Calculated properties

Task: estimate the r2SCAN+D4 result for a (101̄0)-oriented surface of trigonal Na₆OTe₂ (space group P3̄m1, #164) (film thickness 11.8 Å).
Answer: surface energy 0.45 J/m²

Q: What does HSE06 give for a (010)-oriented surface of orthorhombic Al₃Au₂IrZrHf₂ (space group Amm2, #38) (film thickness 17.5 Å) (remark: doubtful: it includes the strain energy of another functional's geometry)?
A: The surface energy is 1.99 J/m².

Q: What does r2SCAN+SOC give for a (100)-oriented surface of tetragonal NbTiHf₂N₄ (space group I4̄m2, #119) (film thickness 11.0 Å) (remark: doubtful: it includes the strain energy of another functional's geometry)?
A: The surface energy is 1.48 J/m².

Task: estimate the MS-PBEl result for a (010)-oriented surface of monoclinic SnLiBr₃ (space group P2₁/m, #11) (film thickness 4.3 Å) (remark: doubtful: it includes the strain energy of another functional's geometry).
Answer: surface energy 0.04 J/m²